{"compound": "Ba2MnSi2O7", "space_group": "C2/c", "method": "r²SCAN+U", "energy of formation [eV per atom]": -3.13}
{"compound": "RhLa2Se", "space_group": "Cmcm", "method": "r²SCAN+rVV10", "energy of formation [eV per atom]": -1.45}
{"compound": "In2PbNaBr6", "space_group": "R3", "method": "r²SCAN+rVV10", "energy of formation [eV per atom]": -1.00}
{"compound": "Al3PtCa", "space_group": "Pnma", "method": "r2SCAN", "energy of formation [eV per atom]": -0.77}